| Crystal | Symmetry | Case | Functional | Remark | Result |
|---|---|---|---|---|---|
| Cs4RbCuO2Te | P4/mmm, No. 123 | in the Cs4RbCuO2Se lattice | r2SCAN meta-GGA | doubtful | ⟨ε_∞⟩ 3.504; polarization-averaged long-wavelength refractive index 1.872 |
| TaNbIr4Al6 | I4/mmm, No. 139 | - | GGA-PBEsol | - | elastic constant C33 275.2 GPa; elastic constant C44 139.3 GPa; isotropic Poisson ratio (VRH) 0.269; longitudinal wave velocity of the polycrystalline aggregate 5.544 km/s; shear sound speed (polycrystalline) 3.116 km/s; elastic Debye temperature θ_D 424.7 K |